| crystal | symmetry | case | method | remark | result |
|---|---|---|---|---|---|
| (001)-oriented Magnéli phase Ti$_{9}$O$_{17}$ surface | - | outermost layer O, subsurface Ti$_{2}$O, from the bulk band edges | HSE06 | - | ionisation energy 4.51 eV |
| (110)-oriented Fe1 Ni8 surface | I4/mmm, no. 139 | outermost layer 3 Ni, subsurface FeNi$_{2}$ | r2SCAN | - | work function 4.78 eV |
| (001)-oriented Co3 Ga2 Mn1 surface | Cmmm, no. 65 | outermost layer a half layer of Co, subsurface MnGa$_{2}$ | r2SCAN | - | surface energy 2.18 J m-2 |
| Bi6 Mg1 O16 S2 | C2, no. 5 | substitutional nitrogen on the oxygen site, Wyckoff position 4c at (0.12, 0.68, 0.17), growth conditions giving the defect its lowest formation energy | r²SCAN with HSE06 band edges | - | formation energy with the Fermi level at midgap 2.71 eV |
| zinc blende GaAs | F$\bar{4}$3m, no. 216 | substitutional carbon on the arsenic site adjacent to substitutional indium on the gallium site | r2SCAN | - | lowest energy found relative to the nearest-neighbour configuration for defects 4.7 Å apart in charge state -1 0.14 eV |
| (111)-oriented Be5 Fe1 surface | F$\bar{4}$3m, no. 216 | outermost layer 3 Be, subsurface Fe and, on the other side, outermost layer Be, subsurface Be and Fe | r2SCAN | - | average surface energy 2.05 J m-2; average of the principal surface stresses (mean of both faces, tension positive) 1.1 N/m |
| (10$\bar{1}$0)-oriented Ba9 N2 Sn3 surface | P$\bar{3}$m1, no. 164 | outermost layer a half layer of BaSn, subsurface 2 Ba | r2SCAN | - | Ba surface-atom displacement along the outward normal, referenced to the slab center -0.26 angstrom; Sn surface-atom displacement along the outward normal, referenced to the slab center -0.50 angstrom |
| Ca2ScSbO6 | P21/c | (001) surface, ending in 2 O over ScSb, from the bulk band edges | r2SCAN | - | ionisation energy 6.57 eV |
| As1 Au1 O4 | C2/c, no. 15 | oxygen self-interstitial, in equilibrium with the host's decomposition products | r²SCAN with HSE06 band edges | further charges may be stable | formation energy with the Fermi level at midgap 2.23 eV |
| Ag1 P1 S4 Zn1 | Pna2$_{1}$, no. 33 | substitutional fluorine on the sulfur site, site 4a: 0.17 0.95 0.85 | r²SCAN with HSE06 band edges | - | ZPL of the conduction-band-to-defect transition (initial charge state 0) 1.82 eV; relaxation energy E$_{rel}$ (electron capture, initial charge 0) 0.86 eV; ⟨ħω⟩ (e⁻ capture, initial q = 0) 36 meV; lower bound to the Huang-Rhys S factor for electron capture at a centre in charge state 0 24.0; classical barrier for nonradiative electron capture in the 0 charge state 0.27 eV; photoluminescence peak energy for radiative recombination of a conduction-band electron with the defect in charge state 0 0.96 eV |
| monoclinic HfO$_{2}$ | P2$_{1}$/c, no. 14 | substitutional indium on the hafnium site adjacent to the oxygen vacancy | PBE0 | - | (+2/+1) charge transition level above the VBM 0.60 eV; (+1/−1) charge transition level above the VBM 3.91 eV; (−1/−2) charge transition level above the VBM 5.87 eV; (−2/−3) charge transition level above the VBM 6.07 eV |
| Ba1 Sb2 Se4 | P2$_{1}$/c, no. 14 | interstitial hydrogen | DD-RSH-CAM | - | (+1/−1) charge transition level above the VBM 1.12 eV; (+1/−1) charge transition level below the CBM 0.61 eV |
| Mg3ZnO4 | Pm-3m | Li on Zn's site, in the growth that favours it most | r²SCAN with HSE06 band edges | further charges may be stable | defect formation energy at the valence band maximum (q = -1) 1.22 eV |
| (10$\bar{1}$1)-oriented F6 Ir1 Zn1 surface | R$\bar{3}$, no. 148 | outermost layer a half layer of Zn, subsurface F | r2SCAN | - | surface energy 0.61 J m-2 |
| HgZnS2 | P-4m2 | S on Hg's site | r²SCAN with HSE06 band edges | - | ZPL of the conduction-band-to-defect transition (initial charge state +1) 1.06 eV; relaxation energy E$_{rel}$ (electron capture, initial charge +1) 0.30 eV; ⟨ħω⟩ (e⁻ capture, initial q = +1) 25 meV; classical barrier for nonradiative electron capture in the +1 charge state 0.48 eV; photoluminescence peak energy for radiative recombination of a conduction-band electron with the defect in charge state +1 0.76 eV; PL band width W(300 K) for electron capture by the +1 state 0.31 eV |
| cubic AgIn$_{5}$S$_{8}$ | - | excess electron self-trapped as a small polaron | r2SCAN | no self-trapped carrier was found | energy gain upon self-trapping 0.00 eV |